r2SCAN meta-GGA run on Sr3Al3Ge2SbO14 [P321], T = 300 K finished: 50% quantile of the κ_L-weighted phonon frequency distribution for a 100 nm grain size = 75 1/cm, 90% quantile of the κ_L-weighted phonon frequency distribution for a 100 nm grain size = 316 1/cm
r2SCAN+rVV10 run on RbGdS2 [R-3m], T = 600 K finished: 50% quantile of the κ_L-weighted phonon frequency distribution for a 100 nm grain size = 59 1/cm, 90% quantile of the κ_L-weighted phonon frequency distribution for a 100 nm grain size = 111 1/cm
r2SCAN meta-GGA run on Al8C3N4 [R-3m], at 300 K finished: 50% quantile of the κ_L-weighted phonon frequency distribution for a 100 nm grain size = 227 1/cm, 90% quantile of the κ_L-weighted phonon frequency distribution for a 100 nm grain size = 384 1/cm
r2SCAN+rVV10 run on Cs2PdI2Br4 [I4/mmm], T = 300 K finished: 50% quantile of the κ_L-weighted phonon frequency distribution for a 100 nm grain size = 29 1/cm, 90% quantile of the κ_L-weighted phonon frequency distribution for a 100 nm grain size = 57 1/cm
r2SCAN+rVV10 run on ordered HgGe0.5Si0.5As2 [I-4], T = 600 K finished: 50% quantile of the κ_L-weighted phonon frequency distribution for a 100 nm grain size = 44 1/cm, 90% quantile of the κ_L-weighted phonon frequency distribution for a 100 nm grain size = 113 1/cm
r2SCAN meta-GGA run on thiospinel magnesium thiochromite, T = 600 K finished: 50% quantile of the κ_L-weighted phonon frequency distribution for a 100 nm grain size = 86 1/cm, 90% quantile of the κ_L-weighted phonon frequency distribution for a 100 nm grain size = 224 1/cm
r2SCAN+rVV10 run on ordered BaTe0.75Se0.25 [Cmmm], T = 600 K finished: 50% quantile of the κ_L-weighted phonon frequency distribution for a 100 nm grain size = 47 1/cm, 90% quantile of the κ_L-weighted phonon frequency distribution for a 100 nm grain size = 82 1/cm
r2SCAN+rVV10 run on ordered Sn2Se0.5S2.5 [C2/m], T = 300 K finished: 50% quantile of the κ_L-weighted phonon frequency distribution for a 100 nm grain size = 45 1/cm, 90% quantile of the κ_L-weighted phonon frequency distribution for a 100 nm grain size = 118 1/cm
r2SCAN+rVV10 run on CuInGa4Te8 [P-42m], at 300 K finished: 50% quantile of the κ_L-weighted phonon frequency distribution for a 100 nm grain size = 39 1/cm, 90% quantile of the κ_L-weighted phonon frequency distribution for a 100 nm grain size = 71 1/cm
r2SCAN meta-GGA run on La3ScO6 [Cmc2_1], T = 300 K finished: 50% quantile of the κ_L-weighted phonon frequency distribution for a 100 nm grain size = 56 1/cm, 90% quantile of the κ_L-weighted phonon frequency distribution for a 100 nm grain size = 229 1/cm
r2SCAN meta-GGA run on corundum-type lutetium(III) sulfide, T = 300 K finished: 50% quantile of the κ_L-weighted phonon frequency distribution for a 100 nm grain size = 56 1/cm, 90% quantile of the κ_L-weighted phonon frequency distribution for a 100 nm grain size = 125 1/cm
r2SCAN meta-GGA run on otavite (CdCO3) [R-3c], at 300 K finished: 50% quantile of the κ_L-weighted phonon frequency distribution for a 100 nm grain size = 73 1/cm, 90% quantile of the κ_L-weighted phonon frequency distribution for a 100 nm grain size = 174 1/cm
r2SCAN meta-GGA run on double perovskite LiLa2OsO6, T = 300 K finished: 50% quantile of the κ_L-weighted phonon frequency distribution for a 100 nm grain size = 56 1/cm, 90% quantile of the κ_L-weighted phonon frequency distribution for a 100 nm grain size = 157 1/cm
r2SCAN meta-GGA run on Tm(SeO3)F [P2_1/c], T = 600 K finished: 50% quantile of the κ_L-weighted phonon frequency distribution for a 100 nm grain size = 54 1/cm, 90% quantile of the κ_L-weighted phonon frequency distribution for a 100 nm grain size = 338 1/cm
r2SCAN meta-GGA run on K3B6O10Br [R3m], T = 300 K finished: 50% quantile of the κ_L-weighted phonon frequency distribution for a 100 nm grain size = 78 1/cm, 90% quantile of the κ_L-weighted phonon frequency distribution for a 100 nm grain size = 504 1/cm
r2SCAN meta-GGA run on CuGe2P3 [Cc], at 600 K finished: 50% quantile of the κ_L-weighted phonon frequency distribution for a 100 nm grain size = 81 1/cm, 90% quantile of the κ_L-weighted phonon frequency distribution for a 100 nm grain size = 131 1/cm